DFT results

According to hybrid DFT (HSE06), Ir4Sb4TeSe3 [R3] has a lowest q = 0 optical phonon frequency ν_opt (minus sign if imaginary) of 100.5 cm-1.
At the DFT (r2SCAN) level, Sr2PtZn [R3m] shows a lowest q = 0 optical phonon frequency ν_opt (minus sign if imaginary) of 74.47 cm-1.